Crystal & System & Functional & Remark & Result \\
\hline
α-Ga2O3(11-20) covered by niobium-germanium & - & r²SCAN with HSE06 band edges & this method failed its lab check & E_c − E_F at the interface 0.44 eV; E_F − E_v at the interface 4.18 eV \\
CuC6N6H4O2 in bilayer form & - & r²SCAN+rVV10 & - & separation energy per unit area 0.269 J/m2; shear stiffness 11.0 GPa/nm; interlayer distance between facing atomic planes 1.432 angstrom \\
β-Ga2O3/β-Al0.5In0.25Ga1.25O3 on β-Ga2O3(001) & - & a dielectric-dependent hybrid + SOC & - & conduction-band offset (β-Al0.5In0.25Ga1.25O3 minus β-Ga2O3) 0.185 eV; computed bandgap of β-Ga2O3 5.041 eV; computed bandgap of β-Al0.5In0.25Ga1.25O3 5.159 eV \\
alumina(100) (C2/m) on a silver(100) (Fm-3m) substrate & - & r²SCAN+rVV10 & this method missed its lab check & static dielectric constant ε_⊥ of the film perpendicular to its plane 8.13 \\
Pnma Ca2Si(001) on I4/mmm OsAl2(110) & - & r²SCAN+rVV10 & - & work of separation per unit area 2.08 J/m2; shortest interatomic distance across the interface 2.50 angstrom; interface dipole potential step ΔV -2.06 eV \\
zinc oxide (0001) covered by PtSn4 & - & r2SCAN & - & interface energy 1.37 J/m2 \\
a-La0.8Sc0.2O1.09N0.27/gallium nitride interface & - & r²SCAN with hybrid band edges & a learned potential made the glass; this method failed a lab check: barrier for electrons & conduction band offset (CBO, La0.8Sc0.2O1.09N0.27 relative to GaN) 1.11 eV \\
tantalum ditelluride (20-1) (C2/m) on a HfIr3(111) (Pm-3m) substrate & - & r²SCAN+rVV10 & - & work of separation per unit area 1.73 J/m2; shortest interatomic distance across the interface 2.63 angstrom; work function of TaTe2 minus that of HfIr3 0.05 eV \\
MoSi2(110)/Si(111) interface with Co substituted for Mo & 1.95×10¹⁴/cm² & HSE06 & an idealized interface; the same calculation in r2SCAN failed its lab check & n-SBH shift relative to the undoped interface -0.34 eV \\
crystalline Hf3TiC4 on an a-HfO2 substrate, with 2 interfacial O atoms per nm² & - & r2SCAN & a learned potential made the glass & separated-electrode WF 4.647 eV; W_sep (unrelaxed) 3.767 J/m2 \\
a-Sn0.9Zr0.1O2/AlGaAs2 interface & - & r2SCAN & a learned potential made the glass; this method failed its lab check & density ρ of the insulating film 5.885 g/cm³; insulator's high-frequency relative permittivity ε_∞ 3.958 \\
gallium phosphide/AlGaP (93.75% Al) heterostructure, strained to GaP (001) & - & HSE06 + SOC & - & conduction-band offset (Al0.9375Ga0.0625P minus GaP) -0.572 eV; valence-band offset (GaP minus Al0.9375Ga0.0625P) 0.557 eV; computed bandgap of GaP 2.218 eV; computed bandgap of Al0.9375Ga0.0625P 2.203 eV \\
Cr3Zr on an a-SiO2 substrate & - & r2SCAN & a learned potential made the glass & metal gate effective work function 3.749 eV; separated-electrode WF 3.377 eV \\
titanium disilicide (001) (Fddd) on a scandium diboride (0001) (P6/mmm) substrate & - & r²SCAN+rVV10 & - & work of separation per unit area 4.55 J/m2; shortest interatomic distance across the interface 2.11 angstrom; work function of TiSi2 minus that of ScB2 -2.07 eV \\
Sn in place of Si at the interface of C54-TiSi2(311) on Si(111) & 1.3×10¹⁴ per cm² & r2SCAN & an idealized interface; this method failed its lab check & n-SBH shift relative to the undoped interface -0.04 eV \\
SiGe(100) covered by gadolinium diboride & - & r²SCAN with HSE06 band edges & this method failed its lab check; 4f levels left out & E_c − E_F at the interface 0.51 eV; E_F − E_v at the interface 0.53 eV \\
F-43m CdSe(110) on R-3m SrCN2(11-20) & - & r²SCAN+rVV10 with HSE06 band edges & - & valence-band offset (CdSe minus SrCN2) 0.54 eV; conduction-band offset (CdSe minus SrCN2) -2.48 eV \\
molybdenum ditelluride (0001) (P6_3/mmc)/TaVO5(010) (Pnma) & - & r²SCAN+rVV10 with HSE06 band edges & - & valence-band offset (MoTe2 minus TaVO5) 3.26 eV; conduction-band offset (MoTe2 minus TaVO5) 0.97 eV \\
a-B0.9Al0.1O1.5/tungsten disulfide monolayer interface & - & r²SCAN with hybrid band edges & a learned potential made the glass; this method failed its lab check & conduction band offset (CBO, B0.9Al0.1O1.5 relative to WS2) 3.045 eV; valence band offset (VBO, hole barrier) 4.897 eV \\
Pnma YAlO3(001) on Im-3m Mo(110) & - & r²SCAN+rVV10 & an idealized interface; this method failed its lab check & frozen-ion inverse interfacial capacitance -0.7 m²/F; frozen-ion interfacial contribution to the equivalent oxide thickness -0.3 angstrom \\
tantalum(V) nitride (110) (Cmcm)/gallium nitride (11-20) (P6_3mc) & - & r²SCAN+rVV10 with HSE06 band edges & - & valence-band offset (Ta3N5 minus GaN) -0.14 eV; conduction-band offset (Ta3N5 minus GaN) -1.10 eV \\
zinc tin antimonide (100) (I-42d) on a cadmium tin arsenide (100) (I-42d) substrate, fit 3 & - & r²SCAN+rVV10 & - & work of separation per unit interface area 1.33 J/m2; shortest interatomic distance across the interface 2.46 angstrom; interfacial dipole shift -0.06 eV \\
a-Mg0.6Nb0.4O1.6/gallium nitride interface & - & r²SCAN with hybrid band edges & a learned potential made the glass & valence band offset (VBO, hole barrier) 1.60 eV \\
aluminum nitride (11-20) (P6_3mc)/4H silicon carbide (11-20) & - & HSE06 & this method missed its lab check & valence-band offset (AlN minus SiC) -1.93 eV; conduction-band offset (AlN minus SiC) 0.57 eV \\
arsenic(0001) (R-3m) on a boron nitride (110) (F-43m) substrate & - & r²SCAN+rVV10 & this method failed a lab check: work of separation & work of separation per unit area 0.30 J/m2 \\
Ta3Ga on an a-HfO2 substrate & - & r²SCAN with HSE06 band edges & a learned potential made the glass; doubtful & E_F − E_v at the interface 3.97 eV \\
B in place of Si at the interface of CoSi(001) on Si(001) & 1.35×10¹⁴ per cm² & r2SCAN & the contact is strongly strained; an idealized interface; this method failed its lab check & substitutional impurity energy in the bulk of the silicon, referenced to the principal interfacial site 0.75 eV; energy for Si-site substitution in the sixth atomic plane of Si with respect to the main interfacial site 0.62 eV; solute energy relative to the main interface site (Si site, third atomic layer on the Si side) 0.39 eV; E(Si site, 2nd atomic layer of Si) − E(main interface site) 0.08 eV; E(Si site, 1st atomic layer of Si) − E(main interface site) 0.00 eV; E(Si site, bulk CoSi) − E(main interface site) 1.19 eV \\
TiW(110) (Fd-3m) [bcc (110)] on a copper(I) bromide (110) (F-43m) substrate & - & r²SCAN+rVV10 & - & shortest interatomic distance across the interface 2.54 angstrom; interface dipole potential step ΔV -0.31 eV \\
GaAsSb (56.25% Sb)/ZnCdSe (37.5% Zn) heterostructure, strained to InP (110) & - & HSE06 + SOC & - & valence-band offset (GaAs0.4375Sb0.5625 minus Zn0.375Cd0.625Se) 1.318 eV; computed bandgap of GaAs0.4375Sb0.5625 0.695 eV; computed bandgap of Zn0.375Cd0.625Se 1.631 eV \\
Pm-3m ScF3(110) on F-43m InP(110) & - & r²SCAN+rVV10 & - & work of separation per unit area 0.86 J/m2; shortest interatomic distance across the interface 2.23 angstrom; interface dipole potential step ΔV 1.83 eV \\
β-Ga2O3(010) covered by CuZn & - & r2SCAN & - & interface energy 1.59 J/m2 \\
I4/mcm AgAuF4(112) on P63/mmc InSe(0001) & - & r²SCAN+rVV10 & - & work of separation per unit area 0.32 J/m2; shortest interatomic distance across the interface 2.81 angstrom; interface dipole potential step ΔV 0.69 eV \\